Simulation summary

Cs2Ag2ZrSe4 (space group C222)
functional: DFT (PBEsol)
Hill shear modulus: 14.21 GPa
Young's modulus (Voigt–Reuss–Hill average): 35.77 GPa
Voigt-Reuss-Hill Poisson ratio ν$_{VRH}$: 0.258
longitudinal wave velocity of the polycrystalline aggregate: 2.849 km/s
transverse sound velocity v$_{t}$ of the polycrystalline aggregate: 1.627 km/s

Hf2SSe3 (space group P3m1)
functional: PET-OMat-S+D3(BJ) (machine-learned potential)
Hill shear modulus: 27.99 GPa
Young's modulus (Voigt–Reuss–Hill average): 68.05 GPa
C$_{11}$: 123.9 GPa
C$_{12}$: 28.36 GPa
C$_{13}$: 11.52 GPa
C$_{33}$: 49.21 GPa

orthorhombic In$_{3}$Ag$_{13}$ (space group Amm2)
functional: MACE-MPA-0 (machine-learned potential)
Hill shear modulus: 19.93 GPa
Young's modulus (Voigt–Reuss–Hill average): 54.77 GPa
Voigt-Reuss-Hill Poisson ratio ν$_{VRH}$: 0.374
longitudinal wave velocity of the polycrystalline aggregate: 3.203 km/s
transverse sound velocity v$_{t}$ of the polycrystalline aggregate: 1.438 km/s
Debye temperature from elastic constants: 181.6 K

cubic ZnPtRuTi (space group F$\bar{4}$3m)
functional: MACE-MPA-0 (machine-learned potential)
Hill shear modulus: 58.53 GPa
Young's modulus (Voigt–Reuss–Hill average): 161.7 GPa
maximum phonon frequency at Γ (simulation cell): 277.5 cm-1
Voigt-Reuss-Hill Poisson ratio ν$_{VRH}$: 0.382
longitudinal wave velocity of the polycrystalline aggregate: 5.093 km/s
transverse sound velocity v$_{t}$ of the polycrystalline aggregate: 2.229 km/s

tetragonal Pt$_{4}$FeNi$_{3}$ (space group P4/mmm)
functional: PET-OMat-S (machine-learned potential)
Hill shear modulus: 84.37 GPa
Young's modulus (Voigt–Reuss–Hill average): 218.9 GPa
C$_{11}$: 320.1 GPa
C$_{12}$: 91.59 GPa
C$_{13}$: 139.9 GPa
C$_{33}$: 239.1 GPa

Cd2Pb3O8 (space group C2/m)
functional: PET-OMat-S (machine-learned potential)
Hill shear modulus: 27.79 GPa
Young's modulus (Voigt–Reuss–Hill average): 75.22 GPa
Voigt-Reuss-Hill Poisson ratio ν$_{VRH}$: 0.353
longitudinal wave velocity of the polycrystalline aggregate: 3.948 km/s
transverse sound velocity v$_{t}$ of the polycrystalline aggregate: 1.880 km/s
Debye temperature from elastic constants: 250.7 K

tetragonal Al$_{2}$Pd$_{5}$Mg (space group I4/mmm)
functional: EAM (force field)
remark: doubtful: it relaxed to a cell whose proportions differ from the given one's by over 8%
Hill shear modulus: 37.47 GPa
Young's modulus (Voigt–Reuss–Hill average): 103.2 GPa
C$_{11}$: 170.3 GPa
C$_{12}$: 128.4 GPa
C$_{13}$: 124.3 GPa
C$_{33}$: 166.1 GPa

monoclinic Ag$_{3}$Au$_{2}$Pt$_{4}$ (space group C2/m)
functional: PET-OMat-S (machine-learned potential)
Hill shear modulus: 37.02 GPa
Young's modulus (Voigt–Reuss–Hill average): 103.0 GPa
Voigt-Reuss-Hill Poisson ratio ν$_{VRH}$: 0.391
longitudinal wave velocity of the polycrystalline aggregate: 3.534 km/s
transverse sound velocity v$_{t}$ of the polycrystalline aggregate: 1.495 km/s
Debye temperature from elastic constants: 196.9 K

rhombohedral GaCrF$_{6}$ (space group R$\bar{3}$)
functional: DFT (PBEsol)
Hill shear modulus: 43.71 GPa
Young's modulus (Voigt–Reuss–Hill average): 95.72 GPa
C$_{11}$: 83.74 GPa
C$_{12}$: -16.30 GPa
C$_{13}$: 36.32 GPa
C$_{33}$: 125.9 GPa

Cu2CdHfSe4 (space group Ama2)
functional: SevenNet-0 (machine-learned potential)
Hill shear modulus: 11.53 GPa
Young's modulus (Voigt–Reuss–Hill average): 31.48 GPa
maximum phonon frequency at Γ (simulation cell): 228.0 cm-1
energy difference ΔE with respect to the I$\bar{4}$2m ordered configuration: 15.04 meV atom⁻¹
Voigt-Reuss-Hill Poisson ratio ν$_{VRH}$: 0.365
longitudinal wave velocity of the polycrystalline aggregate: 2.982 km/s

hexagonal Ti$_{2}$MgB$_{6}$ (space group P6/mmm)
functional: PET-MAD-S 1.6 (machine-learned potential)
Hill shear modulus: 194.2 GPa
Young's modulus (Voigt–Reuss–Hill average): 420.2 GPa
C$_{11}$: 463.6 GPa
C$_{12}$: 33.19 GPa
C$_{13}$: 38.63 GPa
C$_{33}$: 366.4 GPa

monoclinic HfZn$_{4}$GeO$_{8}$ (space group C2/m)
functional: SevenNet-l3i5+D3(BJ) (machine-learned potential)
Hill shear modulus: 54.50 GPa
Young's modulus (Voigt–Reuss–Hill average): 146.4 GPa
Voigt-Reuss-Hill Poisson ratio ν$_{VRH}$: 0.344
longitudinal wave velocity of the polycrystalline aggregate: 5.842 km/s
transverse sound velocity v$_{t}$ of the polycrystalline aggregate: 2.852 km/s
Debye temperature from elastic constants: 424.5 K

Bi3AsS3 (space group P21/m)
functional: DFT (PBEsol)
Hill shear modulus: 26.41 GPa
Young's modulus (Voigt–Reuss–Hill average): 66.50 GPa
Voigt-Reuss-Hill Poisson ratio ν$_{VRH}$: 0.259
longitudinal wave velocity of the polycrystalline aggregate: 3.367 km/s
transverse sound velocity v$_{t}$ of the polycrystalline aggregate: 1.921 km/s
Debye temperature from elastic constants: 213.3 K

tetragonal Co$_{2}$PtMn (space group P4/mmm)
functional: SevenNet-l3i5 (machine-learned potential)
Hill shear modulus: 85.51 GPa
Young's modulus (Voigt–Reuss–Hill average): 214.3 GPa
C$_{11}$: 248.8 GPa
C$_{12}$: 174.8 GPa
C$_{13}$: 86.36 GPa
C$_{33}$: 173.3 GPa

ZrNi2Zn3 (space group P6/mmm)
functional: PET-OMat-S (machine-learned potential)
Hill shear modulus: 64.87 GPa
Young's modulus (Voigt–Reuss–Hill average): 167.4 GPa
C$_{11}$: 215.2 GPa
C$_{12}$: 93.22 GPa
C$_{13}$: 83.68 GPa
C$_{33}$: 243.8 GPa

MnFe6Ge6 (space group Immm)
functional: MACE-MPA-0 (machine-learned potential)
Hill shear modulus: 69.57 GPa
Young's modulus (Voigt–Reuss–Hill average): 176.2 GPa
Voigt-Reuss-Hill Poisson ratio ν$_{VRH}$: 0.266
longitudinal wave velocity of the polycrystalline aggregate: 5.300 km/s
transverse sound velocity v$_{t}$ of the polycrystalline aggregate: 2.990 km/s
Debye temperature from elastic constants: 415.3 K

tetragonal Ru$_{5}$Mo$_{2}$Ti$_{3}$ (space group P4/mmm)
functional: MACE-MPA-0 (machine-learned potential)
Hill shear modulus: 95.89 GPa
Young's modulus (Voigt–Reuss–Hill average): 255.4 GPa
C$_{11}$: 418.8 GPa
C$_{12}$: 138.7 GPa
C$_{13}$: 196.7 GPa
C$_{33}$: 375.7 GPa

trigonal Hg$_{3}$Mg$_{3}$Se$_{4}$Te$_{2}$ (space group P3m1)
functional: PET-OMAD-S+D3(BJ) (machine-learned potential)
Hill shear modulus: 10.85 GPa
Young's modulus (Voigt–Reuss–Hill average): 30.22 GPa
C$_{11}$: 67.08 GPa
C$_{12}$: 41.18 GPa
C$_{13}$: 35.02 GPa
C$_{33}$: 68.77 GPa

Li2HgSiSe4 (space group Aem2)
functional: PET-OMAD-S (machine-learned potential)
Hill shear modulus: 12.66 GPa
Young's modulus (Voigt–Reuss–Hill average): 33.75 GPa
maximum phonon frequency at Γ (simulation cell): 438.1 cm-1
energy difference ΔE with respect to the I$\bar{4}$2m ordered configuration: 4.284 meV atom⁻¹
Voigt-Reuss-Hill Poisson ratio ν$_{VRH}$: 0.333
longitudinal wave velocity of the polycrystalline aggregate: 3.230 km/s

tetragonal Mo$_{3}$Ti$_{2}$Ta (space group I4/mmm)
functional: PET-MAD-S 1.6 (machine-learned potential)
Hill shear modulus: 41.29 GPa
Young's modulus (Voigt–Reuss–Hill average): 114.5 GPa
C$_{11}$: 223.6 GPa
C$_{12}$: 148.7 GPa
C$_{13}$: 133.6 GPa
C$_{33}$: 236.2 GPa

monoclinic WTa$_{2}$O$_{8}$ (space group Cm)
functional: PET-OMat-S (machine-learned potential)
Hill shear modulus: 68.33 GPa
Young's modulus (Voigt–Reuss–Hill average): 182.5 GPa
Voigt-Reuss-Hill Poisson ratio ν$_{VRH}$: 0.335
longitudinal wave velocity of the polycrystalline aggregate: 6.260 km/s
transverse sound velocity v$_{t}$ of the polycrystalline aggregate: 3.117 km/s
Debye temperature from elastic constants: 427.4 K

tetragonal Mn$_{4}$LaCaGe$_{4}$ (space group P4/mmm)
functional: PET-OMat-S (machine-learned potential)
Hill shear modulus: 50.54 GPa
Young's modulus (Voigt–Reuss–Hill average): 127.5 GPa
C$_{11}$: 137.7 GPa
C$_{12}$: 63.10 GPa
C$_{13}$: 67.27 GPa
C$_{33}$: 129.8 GPa

rhombohedral In$_{12}$Ni$_{3}$CuNb$_{8}$ (space group R$\bar{3}$m)
functional: PET-OMat-S (machine-learned potential)
Hill shear modulus: 61.97 GPa
Young's modulus (Voigt–Reuss–Hill average): 159.1 GPa
C$_{11}$: 183.2 GPa
C$_{12}$: 65.83 GPa
C$_{13}$: 97.57 GPa
C$_{33}$: 236.2 GPa

cubic WKCsBr$_{6}$ (space group F$\bar{4}$3m)
functional: PET-OMat-S (machine-learned potential)
Hill shear modulus: 3.63 GPa
Young's modulus (Voigt–Reuss–Hill average): 9.66 GPa
C$_{11}$: 12.84 GPa
C$_{12}$: 7.77 GPa
C$_{44}$: 4.62 GPa
Voigt-Reuss-Hill Poisson ratio ν$_{VRH}$: 0.330

cubic antiperovskite Sr$_{3}$SiO
functional: vdW-DF-C09
Hill shear modulus: 43.88 GPa
Young's modulus (Voigt–Reuss–Hill average): 104.0 GPa
C$_{11}$: 117.8 GPa
C$_{12}$: 23.44 GPa
C$_{44}$: 41.80 GPa
Voigt-Reuss-Hill Poisson ratio ν$_{VRH}$: 0.184

rhombohedral ordered Ga$_{0.5}$Al$_{0.5}$As$_{0.75}$Sb$_{0.25}$ (space group R3m)
functional: PET-MAD-S 1.6 (machine-learned potential)
Hill shear modulus: 36.13 GPa
Young's modulus (Voigt–Reuss–Hill average): 90.46 GPa
C$_{11}$: 113.5 GPa
C$_{12}$: 36.47 GPa
C$_{13}$: 29.96 GPa
C$_{33}$: 127.5 GPa

BiTiBaNaO₆ (space group F4̄3m)
functional: DFT (PBEsol)
Hill shear modulus: 80.01 GPa
Young's modulus (Voigt–Reuss–Hill average): 203.4 GPa
C$_{11}$: 292.3 GPa
C$_{12}$: 76.26 GPa
C$_{44}$: 65.34 GPa

hexagonal RuZr$_{2}$Si$_{3}$ (space group P6$_{3}$/mmc)
functional: SevenNet-0 (machine-learned potential)
Hill shear modulus: 47.16 GPa
Young's modulus (Voigt–Reuss–Hill average): 129.5 GPa
C$_{11}$: 237.2 GPa
C$_{12}$: 147.9 GPa
C$_{13}$: 122.0 GPa
C$_{33}$: 276.6 GPa

HfRhNiZn (space group I-4m2)
functional: PET-OMat-S (machine-learned potential)
Hill shear modulus: 54.40 GPa
Young's modulus (Voigt–Reuss–Hill average): 147.2 GPa
C$_{11}$: 202.7 GPa
C$_{12}$: 135.2 GPa
C$_{13}$: 153.8 GPa
C$_{33}$: 208.6 GPa

simple cubic Bi (space group Pm-3m)
functional: PET-OMAD-S (machine-learned potential)
Hill shear modulus: 20.62 GPa
Young's modulus (Voigt–Reuss–Hill average): 53.88 GPa
C$_{11}$: 124.5 GPa
C$_{12}$: 7.36 GPa
C$_{44}$: 8.40 GPa
Voigt-Reuss-Hill Poisson ratio ν$_{VRH}$: 0.306
experimental value: Bi (R-3m): shear modulus 12 GPa (static), Young's modulus 31.7 GPa (298 K), Poisson's ratio 0.33 (293 K, isotropic solid)

LaV2B2 (space group I4/mmm)
functional: PET-OMat-S (machine-learned potential)
Hill shear modulus: 42.54 GPa
Young's modulus (Voigt–Reuss–Hill average): 109.3 GPa
C$_{11}$: 129.7 GPa
C$_{12}$: 79.71 GPa
C$_{13}$: 42.77 GPa
C$_{33}$: 169.6 GPa

rhombohedral Ga$_{4}$Co$_{2}$Sc (space group R$\bar{3}$m)
functional: MACE-MPA-0 (machine-learned potential)
Hill shear modulus: 49.76 GPa
Young's modulus (Voigt–Reuss–Hill average): 129.2 GPa
C$_{11}$: 189.0 GPa
C$_{12}$: 84.93 GPa
C$_{13}$: 58.23 GPa
C$_{33}$: 182.6 GPa